Computed values

DFT-HSE06 gives Ga3BN2P2 in #156 (lattice parameters set to Al3BN2P2 values) a computed band gap of 0.0 eV. DFT-HSE06 predicts that HfSiO4 in #125 has a computed band gap of 5.7 eV. Experiment gives HfSiO4 (amorphous) a band gap of 6.0 eV. DFT-r2SCAN predicts that MgHgSe2 in P4/mmm has a computed band gap of 0.0 eV. PBEsol+D3 gives As2Se3 in P-3m1 (at 2 GPa) (remark: doubtful: the gap is so narrow that the bands may be crossed or inverted) a computed band gap of 0.1 eV. Experimentally, As2Se3 (amorphous) at ambient pressure has an optical gap of 1.76 eV (300 K, liquid quenched). DD-PBE0+SOC gives V2CaO6 in #12 a computed band gap of 5.5 eV. rVV10 predicts that Ni5SbTe2 in #139 (under 2 GPa pressure) has a computed band gap of 0.0 eV. DFT-HSE06 predicts that CrIrO4 in #65 (remark: doubtful) has a computed band gap of 0.0 eV. DFT (LDA) gives CdGeN2 in #122 a computed band gap of 0.9 eV.